Calculated properties

When cubic Re2TaTi (Fm-3m, no. 225) is calculated with GGA-PBEsol, the magnetic moment is 0.00 Bohr magnetons per atom.